GaN (gallium(III) nitride), complex of Mn on the Ga site and F on the N site, charge -1, spin 5/2, about C1 symmetry, nucleus: Ga with 4 N at 1.91 to 1.96 Å, 3.19 Å from the atom with the most spin by PBEsol on HSE06 geometries => CQ(⁶⁹Ga) -8.45 MHz, net unpaired spin inside the atomic Voronoi polyhedron 0.012 electrons